## triclinic V₂Tb₅O₁₂ (space group P-1)
r2SCAN+U shifted to the HSE06 gap results
refractive index at 589 nm (at 20° from a): 1.03
refractive index at 589 nm (at 20° from c): 2.16
refractive index at 589 nm (perpendicular to the ac plane): 2.38

## monoclinic NpSc₂K₃S₆ (space group C2/m)
r2SCAN shifted to the HSE06 gap results
refractive index at 589 nm (perpendicular to the ab plane): 2.25
refractive index at 589 nm (along b): 2.64
refractive index at 589 nm (along a): 3.02

## monoclinic AcSmNa₂Te₄ (space group P2/m)
r2SCAN+rVV10 shifted to the HSE06 gap results
refractive index at 589 nm (perpendicular to the bc plane): 2.73
refractive index at 589 nm (along c): 2.95
refractive index at 589 nm (along b): 2.95

## Sr3SnN (space group C2/m)
r2SCAN+rVV10 shifted to the HSE06 gap results
refractive index at 589 nm (at 42° from a): 2.45
refractive index at 589 nm (along b): 3.68
refractive index at 589 nm (at 27° from c): 4.23